{"formula": "ordered Ga0.125Al0.875N", "sg": "Cm", "case": "point defect Ni_Al, an ordered alloy, on the 2a site with 4 N neighbours at a mean 1.90 Å", "xc": "r2SCAN with HSE06 band edges", "remark": "this method missed its lab check on levels", "zero phonon line (electron capture at charge 0) [eV]": 2.68, "relaxation energy (electron capture at charge 0) [eV]": 0.59, "mean phonon energy (electron capture at charge 0) [meV]": 86, "lower bound on the Huang Rhys factor (electron capture at charge 0)": 6.8, "classical barrier to nonradiative capture (electron capture at charge 0) [eV]": 1.86, "emission width at 300 K (electron capture at charge 0) [eV]": 0.55}
{"formula": "bixbyite scandium oxide", "case": "point defect As_i", "xc": "r2SCAN with HSE06 band edges", "remark": "a lower state may be missing; an unsure finite-size correction", "zero phonon line (hole capture at charge +2) [eV]": 2.98, "relaxation energy (hole capture at charge +2) [eV]": 2.07, "mean phonon energy (hole capture at charge +2) [meV]": 35, "lower bound on the Huang Rhys factor (hole capture at charge +2)": 58.9, "classical barrier to nonradiative capture (hole capture at charge +2) [eV]": 0.10, "emission width at 300 K (hole capture at charge +2) [eV]": 0.83}
{"formula": "zinc blende silicon carbide", "case": "point defect Be_C", "xc": "DD-RSH-CAM", "remark": "a charge may not be stable", "zero phonon line (hole capture at charge 0) [eV]": 1.38, "relaxation energy (hole capture at charge 0) [eV]": 0.42, "mean phonon energy (hole capture at charge 0) [meV]": 78, "lower bound on the Huang Rhys factor (hole capture at charge 0)": 5.3, "classical barrier to nonradiative capture (hole capture at charge 0) [eV]": 0.55, "emission peak if radiative (hole capture at charge 0) [eV]": 0.96}
{"formula": "ZrO2", "sg": "P42/nmc", "case": "W on Zr's site", "xc": "r2SCAN with HSE06 band edges", "zero phonon line (hole capture at charge +1) [eV]": 3.42, "relaxation energy (hole capture at charge +1) [eV]": 1.01, "mean phonon energy (hole capture at charge +1) [meV]": 76, "lower bound on the Huang Rhys factor (hole capture at charge +1)": 13.2, "classical barrier to nonradiative capture (hole capture at charge +1) [eV]": 1.45, "emission width at 300 K (hole capture at charge +1) [eV]": 0.69}
{"formula": "α-AlF3", "sg": "R-3c", "case": "Zn on Al's site", "xc": "DD-RSH-CAM", "remark": "a lower state may be missing; this method missed its lab check on levels", "zero phonon line (electron capture at charge 0) [eV]": 11.12, "relaxation energy (electron capture at charge 0) [eV]": 2.06, "mean phonon energy (electron capture at charge 0) [meV]": 91, "lower bound on the Huang Rhys factor (electron capture at charge 0)": 22.7, "classical barrier to nonradiative capture (electron capture at charge 0) [eV]": 9.98, "emission peak if radiative (electron capture at charge 0) [eV]": 9.06}
{"formula": "disilicon dinitride oxide", "sg": "Cmc2_1", "case": "point defect Mo_i", "xc": "HSE06 hybrid DFT", "remark": "a lower state may be missing; this method missed its lab check on levels", "zero phonon line (electron capture at charge +2) [eV]": 3.94, "relaxation energy (electron capture at charge +2) [eV]": 1.63, "mean phonon energy (electron capture at charge +2) [meV]": 61, "lower bound on the Huang Rhys factor (electron capture at charge +2)": 26.7, "classical barrier to nonradiative capture (electron capture at charge +2) [eV]": 0.81, "emission peak if radiative (electron capture at charge +2) [eV]": 2.31}
{"formula": "ordered Hf0.5Zr0.5O2", "sg": "P-1", "case": "point defect Al_i, an ordered alloy", "xc": "r2SCAN with HSE06 band edges", "remark": "a lower state may be missing", "zero phonon line (hole capture at charge +1) [eV]": 4.32, "relaxation energy (hole capture at charge +1) [eV]": 1.65, "mean phonon energy (hole capture at charge +1) [meV]": 52, "classical barrier to nonradiative capture (hole capture at charge +1) [eV]": 1.09, "emission width at 300 K (hole capture at charge +1) [eV]": 0.79}
{"formula": "diamond (carbon)", "case": "point defect Li_C", "xc": "r2SCAN with HSE06 band edges", "zero phonon line (electron capture at charge 0) [eV]": 2.79, "relaxation energy (electron capture at charge 0) [eV]": 0.15, "mean phonon energy (electron capture at charge 0) [meV]": 124, "lower bound on the Huang Rhys factor (electron capture at charge 0)": 1.2, "classical barrier to nonradiative capture (electron capture at charge 0) [eV]": 11.50, "emission width at 300 K (electron capture at charge 0) [eV]": 0.32}
{"formula": "beta-molybdenum disilicide", "case": "point defect Al_i", "xc": "r2SCAN with HSE06 band edges", "remark": "an unsure finite-size correction; a charge may not be stable; a lower state may be missing; the guest may have taken a host atom's site; this method missed its lab check on levels", "zero phonon line (electron capture at charge +2) [eV]": 0.28, "relaxation energy (electron capture at charge +2) [eV]": 0.08, "emission width at 300 K (electron capture at charge +2) [eV]": 0.15}
{"formula": "β-silicon nitride", "case": "point defect P_i", "xc": "DD-RSH-CAM", "remark": "a lower state may be missing; this method missed its lab check on levels", "zero phonon line (hole capture at charge -1) [eV]": 3.79, "relaxation energy (hole capture at charge -1) [eV]": 0.79, "mean phonon energy (hole capture at charge -1) [meV]": 81, "lower bound on the Huang Rhys factor (hole capture at charge -1)": 9.8, "classical barrier to nonradiative capture (hole capture at charge -1) [eV]": 2.84, "emission peak if radiative (hole capture at charge -1) [eV]": 3.00}
{"formula": "ordered Sc0.125Al0.875N", "sg": "Cm", "case": "point defect Co_Sc, an ordered alloy", "xc": "HSE06 hybrid DFT", "remark": "this method missed its lab check on levels", "zero phonon line (electron capture at charge 0) [eV]": 3.04, "relaxation energy (electron capture at charge 0) [eV]": 0.62, "mean phonon energy (electron capture at charge 0) [meV]": 89, "lower bound on the Huang Rhys factor (electron capture at charge 0)": 7.0, "classical barrier to nonradiative capture (electron capture at charge 0) [eV]": 2.34, "emission peak if radiative (electron capture at charge 0) [eV]": 2.42}
{"formula": "ferroelectric lithium niobate", "case": "point defect Sn_Nb", "xc": "DD-RSH-CAM", "remark": "a charge may not be stable; this method missed its lab check on levels", "zero phonon line (electron capture at charge 0) [eV]": 4.28, "relaxation energy (electron capture at charge 0) [eV]": 1.70, "mean phonon energy (electron capture at charge 0) [meV]": 55, "lower bound on the Huang Rhys factor (electron capture at charge 0)": 31.1, "classical barrier to nonradiative capture (electron capture at charge 0) [eV]": 0.98, "emission peak if radiative (electron capture at charge 0) [eV]": 2.58}
{"formula": "wurtzite AlN", "sg": "P63mc", "case": "Zn on Al's site", "xc": "HSE06 hybrid DFT", "remark": "a lower state may be missing; not checked against measurements", "zero phonon line (electron capture at charge 0) [eV]": 4.69, "relaxation energy (electron capture at charge 0) [eV]": 0.64, "mean phonon energy (electron capture at charge 0) [meV]": 74, "lower bound on the Huang Rhys factor (electron capture at charge 0)": 8.6, "classical barrier to nonradiative capture (electron capture at charge 0) [eV]": 6.44, "emission peak if radiative (electron capture at charge 0) [eV]": 4.05}
{"formula": "1T-HfS2", "sg": "P-3m1", "case": "Ge on Hf's site", "xc": "HSE06 hybrid DFT", "remark": "a charge may not be stable", "zero phonon line (hole capture at charge -1) [eV]": 1.20, "relaxation energy (hole capture at charge -1) [eV]": 0.41, "mean phonon energy (hole capture at charge -1) [meV]": 35, "lower bound on the Huang Rhys factor (hole capture at charge -1)": 11.7, "classical barrier to nonradiative capture (hole capture at charge -1) [eV]": 0.39, "emission peak if radiative (hole capture at charge -1) [eV]": 0.79}
{"formula": "zinc blende Ge0.5Si0.5", "case": "point defect Co_Ge", "xc": "DD-RSH-CAM", "remark": "this method missed its lab check on levels", "zero phonon line (hole capture at charge -1) [eV]": 0.56, "relaxation energy (hole capture at charge -1) [eV]": 0.12, "mean phonon energy (hole capture at charge -1) [meV]": 35, "lower bound on the Huang Rhys factor (hole capture at charge -1)": 3.3, "classical barrier to nonradiative capture (hole capture at charge -1) [eV]": 0.43, "emission peak if radiative (hole capture at charge -1) [eV]": 0.45}
{"formula": "B-Ta2O5", "sg": "C2/c", "case": "interstitial H", "xc": "HSE06 hybrid DFT", "remark": "a lower state may be missing; a charge may not be stable; not checked against measurements", "zero phonon line (hole capture at charge 0) [eV]": 4.45, "relaxation energy (hole capture at charge 0) [eV]": 0.73, "mean phonon energy (hole capture at charge 0) [meV]": 92, "lower bound on the Huang Rhys factor (hole capture at charge 0)": 7.9, "classical barrier to nonradiative capture (hole capture at charge 0) [eV]": 4.74, "emission peak if radiative (hole capture at charge 0) [eV]": 3.72}